Computed values

* SrVHTeO₆ [P2₁/c, monoclinic]: DFT (r2SCAN) B/G ratio 1.86, longitudinal speed of sound 4.40 km s⁻¹, shear wave velocity 2.46 km s⁻¹, mean sound velocity vm 2.74 km s⁻¹, Debye temperature TD 337 K, amorphous limit of the lattice thermal conductivity 0.88 W/(m·K)
* ordered Hf₀.₂₅Zr₀.₇₅Pd₃ [P4/mmm, tetragonal]: DFT (r2SCAN) occupation n_5d per Hf atom 2.7, mean energy of the filled hafnium 5d states measured from the Fermi level -4.33 eV, occupation n_4d per Zr atom 2.8, mean energy of the filled zirconium 4d states measured from the Fermi level -4.18 eV, occupation n_4d per Pd atom 9.2, mean energy of the filled palladium 4d states measured from the Fermi level -4.32 eV